Calculations on an O atom (bonded to 1 In, 1 Ga and 1 Zn; 3.27 Å from the defect) at an O vacancy (charge +2; the missing O was bonded to 1 In and 2 Ga; nearest metals In at 2.0 Å, Ga at 2.7 Å, Ga at 3.0 Å, Ga at 3.2 Å and Ga at 3.7 Å) in low-density amorphous structure of InGaZnO4 at 4.75 grams per cubic centimetre with DFT (r2SCAN) (remark: such values missed their lab check; a learned potential made the glass; includes a lasting rearrangement of the glass) yield a quadrupole coupling C_Q of ¹⁷O of 5.23 MHz and a field-gradient asymmetry η of 0.65.